Calculated properties

MgBaPH (P3m1) was studied in mBEEF, where its average volume per atom equals 21.6 Å³ per atom.
NiRhSi2 (P4mm) was studied in GGA-PBEsol (remark: doubtful: the cell is unstable against strain in DFT), where its C11 equals 209.5 GPa, its C12 equals 227.3 GPa, its C13 equals 152.2 GPa, its C33 equals 379.1 GPa and its C44 equals 120.4 GPa.
a (110)-oriented MnMoAs surface (F-43m) (film 5.9 angstroms in thickness) was studied in GGA-PBEsol, where its net magnetization equals 0.27 μB/atom.
Pb3InPd2 (Fmm2) was studied in r²SCAN, where its average volume per atom equals 22.8 Å³ per atom.